Calculated properties

We ran r2SCAN + SOC on p-type carriers in MoNiP8 (space group No. 163) (remark: The undoped crystal's own electrons and holes change the coefficient by 10 μV/K or more up to 10²¹ per cm³ at 300 K, up to 10²¹ at 600 K and up to 10²¹ at 900 K, and the second set's often at heavier doping and lower temperature too. Those values hang on the overlap, and on giving electrons and holes the same relaxation time. r2SCAN can close a real gap) and found that its thermopower at 900 K for a doping level of 1e+18 cm⁻³ is 13 μV K⁻¹, its thermopower at 900 K for a doping level of 1e+19 cm⁻³ is 13 μV K⁻¹ and its thermopower at 900 K for a doping level of 1e+20 cm⁻³ is 18 μV K⁻¹. We ran GW (G0W0@r2SCAN) on Cu2MgS2Se2Si (space group No. 42) and found that its calculated direct band gap is 2.61 eV, its calculated SOC-corrected band gap is 2.60 eV and its calculated SOC-corrected minimum direct gap is 2.60 eV.